Calculated properties

At the PBEsol (partly with r²SCAN force constants) + T-matrix and Boltzmann transport level, a C-on-Be substitution (C_Be) in α-BeO (+2 charge state, excluding phonon scattering by free carriers, isotropic average) (remark: the same calculation in r2SCAN missed its lab check on dopants that give free carriers; the defect's scattering is probably a little low) shows a defect concentration for a 10% reduction in lattice thermal conductivity at 300 K of 7.3e+18 per cm³ and a defect concentration for a 50% reduction in lattice thermal conductivity at 300 K of 1.1e+20 per cm³.
At the rev-vdW-DF2 level, an ordered monolayer of the carboxylic acid C12H24O2 (R-COOH → RCOO* + ½ H2, R = undecyl) on bare (110)-oriented molybdenum surface (coverage 3.58 molecules nm⁻², 1 per surface cell) (remark: not checked against measurements) shows a work function Φ of the uncoated substrate of 4.86 eV.
At the r²SCAN+rVV10 level, AlEt3 adsorbed on bare NiSi(010), in the setting Pnma, whose b is the shortest axis (coverage 0.89 per nm², reacted: split into AlC4H10 (on Ni) and C2H5 (on Si), 1 Al-C bond opened) (remark: not checked against measurements; the thin slab distorts; counts from the monomer, though the vapour can be largely dimers; the surface is metastable, as it has a lower form; other products may be lower) shows a reactive adsorption energy E_ads vs. gas-phase adsorbate (more negative = stronger binding) of -2.98 eV.
According to r²SCAN+rVV10, one Fe atom on free-standing graphene with a divacancy whose 4 rim atoms are replaced by O (at the transition state for passing through) (remark: a lower path may be missing) has an E_def(sheet) of 5.19 eV.
At the scalar-relativistic PBE0 level, the isolated neutral H–Ta diatomic system (lowest-energy state found, with respect to the isolated atoms) (remark: not checked against measurements) shows an interaction energy ΔE_int at 0.3 Å of 492.3 eV, an interaction energy ΔE_int at 0.35 Å of 337.2 eV and an interaction energy ΔE_int at 0.4 Å of 239.3 eV.
According to ωB97M-V//ωB97X-D3(BJ), the gas-phase reaction CH3CH2OH + Si(O)(OSiH3)3 → CH2CH2OH + Si(OH)(OSiH3)3 (second reactant: a molecular model of a non-bridging oxygen, which is an Si-O radical; surface modeled: silica) (remark: not checked against measurements) has a molar reaction enthalpy ΔrH at T = 298 K of -82.5 kJ mol⁻¹, a ΔG_rxn (100 °C, 1 bar) of -84.3 kJ mol⁻¹, a ΔG_rxn (200 °C, 1 bar) of -85.5 kJ mol⁻¹, a ΔG_rxn (300 °C, 1 bar) of -87.0 kJ mol⁻¹ and a ΔG_rxn (400 °C, 1 bar) of -88.8 kJ mol⁻¹.
According to ωB97M-V//r²SCAN+rVV10, Mo(CO)6 adsorbed on the hydroxylated (10-10) surface of wurtzite ZnO carrying 3.0 terminal OH, 3.0 bridging OH and 3.0 H2O per nm² (adsorbed as the whole molecule, 0.75 per square nanometre) (remark: not checked against measurements) has a ΔE_ads (negative means binding) of -0.57 eV.
According to r²SCAN with HSE06 band edges, a substitutional Zn atom (Zn_C) in cubic diamond (C) (remark: such peaks were too low in GaN) has a PL band maximum ħω_max for radiative capture of a CBM electron in charge state 0 of 3.06 eV.
According to r2SCAN meta-GGA, hexagonal RhB (P63/mmc, no. 194) (remark: not checked against measurements) has a Rh-s fraction of the projected DOS at the Fermi energy of 1 %, a percentage Rh p character of the projected density of states at the Fermi level of 2 %, a Rh d contribution to the projected density of states at the Fermi level of 61 %, a B-s fraction of the projected DOS at the Fermi energy of 10 % and a percentage B p character of the projected density of states at the Fermi level of 26 %.
According to ωB97X-D3(BJ), gaseous (SiH2O)3 (name: cyclotrisiloxane) has a zero-point energy correction of 1.885 eV.
According to transition-state theory on optB88-vdW//r²SCAN+rVV10, HfI4 adsorbed on bare Co(0001) (0.84 nm² cell) (remark: not checked against measurements) has an Arrhenius desorption activation energy of the intact molecule at 250 °C of 3.75 eV, a log10[k_des,mol (s⁻¹)] at 150 °C of -27.3, a log10[k_des,mol (s⁻¹)] at 250 °C of -18.8, a log10[k_des,mol (s⁻¹)] at 350 °C of -13.0 and a log10[k_des,mol (s⁻¹)] at 450 °C of -8.8.
According to DD-r²SCAN, a B-on-Ge substitution (B_Ge) in α-quartz GeO2 (P3121, no. 152) (most stable geometry for each charge state) (remark: the supercell may bias an open shell's anisotropy; not checked against measurements) has a lowest eigenvalue of the elastic dipole tensor in charge state 0 (positive for lattice expansion) of -5.2 eV, a second-largest principal component of the elastic dipole tensor for charge state 0 (positive if the defect expands the lattice) of -3.3 eV and a largest eigenvalue of the defect force-dipole tensor at charge 0 (positive when the defect expands the lattice) of 1.4 eV.
According to HSE06-D3(BJ)//r²SCAN+rVV10, the reaction OH* + tBuCOOH → O2CtBu* + H2O (tBuCOOH = pivalic acid) on methylated amorphous SiO2 with 2.8 × 10¹⁴ Si-CH3/cm² and 1.4 × 10¹⁴ OH/cm² (SiOCH model) (lateral cell area: 1.45 nm²) (remark: r2SCAN+rVV10 missed its lab check on barriers; one patch of a glass that a learned potential made; the slab may have a lower form) has a surface reaction barrier starting from the adsorbed state of 1.07 eV and a TS energy relative to separated reactants of 0.15 eV.
According to harmonic transition-state theory on optB88-vdW//rev-vdW-DF2, CH3CHCHC(CH3)O(ads) → CH3CCHC(CH3)O(ads) + H(ads) on Si-terminated CoSi2(111) (remark: the same calculation in rev-vdW-DF2 missed its lab check on barriers) has a log10 of the forward rate constant in s⁻¹ at 200 °C of 8.8, a log10 of the forward rate constant in s⁻¹ at 300 °C of 9.6, a log10 of the forward rate constant in s⁻¹ at 400 °C of 10.2, a log10(k_rev/s⁻¹) at 300 °C, per site at unit coverages of 10.3 and a log10 of the probability of reaction per surface impingement from the gas at 300 °C of 0.0.
At the RPBE on r²SCAN geometries level, an additional tungsten atom in the amorphous Ta2N matrix (initially placed in the largest voids and relaxed, averaged over sites) (remark: the same calculation in r2SCAN missed its lab check; a learned potential made the glass; the glass settled further at some sites; a lower path may be missing; single hops understate the barrier to diffusion) shows a lowest single-hop migration barrier of 1.90 eV and a solution energy at the saddle point of the lowest-barrier hop, relative to bulk W of 2.48 eV.
At the optB88-vdW//rev-vdW-DF2 level, SiHCH3 adsorbed on Ru(0001) (remark: the same calculation in rev-vdW-DF2 missed its lab check; a bond is so stretched that an adsorbate may be little more than its pieces) shows a formation energy E_f with respect to gaseous CH4, SiH4 and H2 of -1.89 eV.
At the HSE06 ΔSCF on r²SCAN+rVV10 geometries level, an O atom (bonded to O and 3 Mg of the surface) of reacted atomic O (turned into HO2 (with OH from the slab, on Mg)) on hydroxylated MgO(111), with 13.1 bridging OH per nm² (coverage 1.09 per nm²) (remark: not checked against measurements; other products may be lower; less sure, as electrons probably drifted into a level that the hole pulls down) shows an O 1s BE shift from O with 2 bonded H neighbors in H2O vapor of -4.94 eV.
According to HSE06//r²SCAN+rVV10, the initially bare amorphous Al2O3 surface at an adsorbed HF coverage of 14.4 nm⁻² (lateral cell area of 1.11 nm²) (remark: a rebuilt layer, which a real surface needn't reach; one patch of a glass that a learned potential made; the slab may be too thin) has a vacuum potential energy step change from the unmodified surface, relative to the deep-slab potential of -0.02 eV.
According to CCSD(T)//ωB97X-D3(BJ), gaseous RuH2Cl (name: chlorodihydridoruthenium) (remark: not checked against measurements; a species has a lower, rearranged form) has a vertical ionization potential of 8.74 eV, a vertical electron affinity (VEA) of 1.51 eV and an adiabatic electron affinity of 2.40 eV.
According to r²SCAN+rVV10, a surface N atom (bonded to 3 H and Si; donating an H bond to Cl, donating an H bond to N; level with the adsorbate-free surface's top heavy atom) beside reacted HCl (split into Cl (with no bond to the surface) and H (on N)) on Si(100)-(2×1):H,NH2 with one of each on every dimer and all NH2 along the same edge of the row (adsorbate coverage of 0.85 per nm²) (remark: other products may be lower) has a smallest bond length d(N–H) of 1.02 Å, a longest N-H bond distance of 1.07 Å, a N–Si bond length of 1.87 Å, a H-to-acceptor separation in the H bond donated to nitrogen of 2.17 Å and a H-to-acceptor separation in the H bond donated to chlorine of 1.92 Å.
At the r2SCAN meta-GGA level, an O vacancy with added NH near the interface of amorphous HfO2 on amorphous In2O3 (1.0 Å into the amorphous HfO2 from interface 1) (remark: one site in one model; the passivant doesn't stay bonded at the defect; the same calculation in HSE06 missed its lab check) shows a (+1/0) charge transition level above the VBM of amorphous In2O3 of 0.83 eV.
According to LAK on r²SCAN geometries, an In atom (neighbours O at 2.07, 2.12, 2.16, 2.26 and 2.40 Å; nearest metal Ga at 2.85 Å; 2.25 Å from the defect) at an O vacancy (charge +1; the missing O was bonded to 1 In and 2 Ga; nearest metals Ga at 1.8 Å, In at 2.3 Å, Ga at 3.0 Å, Zn at 3.1 Å and Ga at 3.4 Å) in amorphous indium gallium zinc oxide with an atomic ratio of In:Ga:Zn = 1:1:2 (remark: a learned potential made the glass; it may ionize in a larger cell; this form is never the stable one in HSE06) has an atomic s spin population ρs in the PAW sphere of 0.035 electrons, a p component of the local spin magnetization in the PAW sphere of 0.026 electrons and a d component of the site-projected spin magnetisation (PAW sphere) of 0.009 electrons.
At the LAK on r²SCAN geometries level, a Ga atom (bonded to 4 O at 1.82 to 1.84 Å) in amorphous In-Ga mixed oxide with a molar In-to-Ga ratio of 3:1 (pristine, quenched model 3) (remark: such values missed their lab check; a learned potential made the glass) shows a C_Q(⁷¹Ga) of 14.5 MHz.
At the transition-state theory on HSE06-D3(BJ)//r²SCAN+rVV10 level, the reaction Hf(NMe2)4 → Hf(NMe2)3* + NMe2* (Hf(NMe2)4 = tetrakis(dimethylamido)hafnium) on amorphous HfO2 with 6.7 OH per nm² (1.19 nm² cell, gas at 10 Pa) (remark: r2SCAN+rVV10 missed its lab check on sticking probabilities; crowded by its periodic images; includes a rearrangement of the surface; one patch of a glass that a learned potential made; the product can fall back, so it assumes a further step that takes 1 s; with estimated vibrations) shows a base-10 logarithm of the per-site net rate in s⁻¹ at 150 °C, assuming no competing reactions of -11.5, a base-10 logarithm of the per-site net rate in s⁻¹ at 250 °C, assuming no competing reactions of -9.9, a base-10 logarithm of the per-site net rate in s⁻¹ at 350 °C, assuming no competing reactions of -11.5 and a base-10 logarithm of the per-site net rate in s⁻¹ at 450 °C, assuming no competing reactions of -12.8.
At the r²SCAN on r²SCAN+rVV10 geometries level, reacted BuSH (split into C4H9S (on Ru) and H (on Ru)) on bare RuAl(110) (coverage 1.00 per nm²) (remark: other products may be lower) shows a work function after adsorption of 4.07 eV.
At the HSE06-D3(BJ)//r²SCAN+rVV10 level, the reaction SiH2Cl* → SiHCl* + H* (decomposition of an adsorbed fragment; the group's H moves to a surface Si atom that is three or more bonds from its site, and its Si atom bonds to a surface Si atom that is two bonds from its site) at the two atoms of one dimer (Ge-SiH2Cl and Ge-Cl) on otherwise clean silicon (001)-(2×1) surface (2.36 nm² slab cell) (remark: not checked against measurements; other bonds change too) shows a reaction energy ΔE of -0.85 eV.
At the ωB97M-V/C-PCM//B3LYP-D4 level, the aqueous cleavage of the Si-O bond of Si(C2H5)(OH)2-OSiH3 (a cluster model of a low-k film or a silane's monolayer) by water (helped by H3PO4) (3 further explicit waters, etchant at 1 mol/L, an alternative to the lowest path found, associative path) (remark: this method missed its lab check) shows an activation free energy at 25 °C (largest rise from the reactants or any earlier minimum) of 107.9 kJ mol⁻¹.
At the r2SCAN meta-GGA level, the Lu vacancy on Lu-terminated C15 Al2Lu(100) (ideal cut, lowest-energy termination) (remark: not checked against measurements; uses lower magnetic states in which it wasn't relaxed; this ideal face wouldn't be stable in equilibrium) shows an effective formation energy (stoichiometric bulk reference, 300 °C) of -0.20 eV.
At the ωB97M-V/SMD//B3LYP-D4 level, the aqueous cleavage of the Al-F bond of [AlF(H2O)4-F]⁺ by F⁻ (3 added explicit waters, c(etchant) = 1 mol/L, via initial addition of the new group to the metal) (remark: this method missed its lab check; ωB97M-V's barriers on metals are below measured ones) shows a gas-phase electronic component of the free-energy barrier at 25 °C of 54.1 kJ mol⁻¹, a solvation part of ΔG_act (continuum model, T = 25 °C) of 8.8 kJ mol⁻¹, a ΔZPE term of the free-energy barrier ΔG‡ at 25 °C of 0.5 kJ mol⁻¹, a thermal enthalpy contribution to the Gibbs free energy of activation at 25 °C of -3.3 kJ mol⁻¹ and an entropic barrier −TΔS‡ at 25 °C of 5.5 kJ mol⁻¹.
At the ωB97M-V//ωB97X-D3(BJ) level, the gas-phase reaction As(OH)⁻ → As⁻ + OH (remark: not checked against measurements) shows a fragmentation energy at 0 K of 3.24 eV.
At the HSE06 hybrid DFT level, an adatom of Au on free-standing monolayer 1T-HfS2 (remark: a carrier spreads over the cell; such sites, shapes and spins missed their lab check) shows an overall spin moment when the charge is 0 of 1 μ_B, a dNN(Au–S), q = 0 of 2.27 Å, a vertical height of Au above the outermost atomic layer of the monolayer, charge state 0 of 0.77 Å and a QB(Au) at q = 0 of 0.08 e.
At the transition-state theory on r²SCAN+rVV10 (no better than guessing on published processes) level, the initial uptake of HfCl4 after the inhibitor acetylacetone (enol) (100 Pa; a full layer wherever it stays) on bare Co(0001) versus amorphous SiO2 with 4.1 OH per nm² (precursor at 10 Pa) (remark: this method missed its lab check on sticking probabilities; first steps on ideal surfaces, not a film's selectivity; one patch of a glass that a learned potential made; the limits are for a further step that takes 1 s or no time; the slab has a lower form; this approach missed its lab check on selectivity; uptake on Co(0001) is rough) shows a lower limit of log10 of the uptake-rate ratio Co(0001)/SiO2 at 150 °C of -4.3, a lower limit of log10 of the uptake-rate ratio Co(0001)/SiO2 at 250 °C of -6.6, a lower limit of log10 of the uptake-rate ratio Co(0001)/SiO2 at 350 °C of -8.1, an upper estimate of log10 of the uptake rate on Co(0001) relative to SiO2 at 150 °C of 0.0, an upper estimate of log10 of the uptake rate on Co(0001) relative to SiO2 at 250 °C of 0.0 and an upper estimate of log10 of the uptake rate on Co(0001) relative to SiO2 at 350 °C of 0.0.